Calculated properties

[DFT-HSE06] HfSeTe, sheet: theoretical electronic band gap = 0.67 eV
[DFT-r2SCAN] Br₃Cl₃K₂Re (No. 160): magnetic moment per atom = 0.33 μB per atom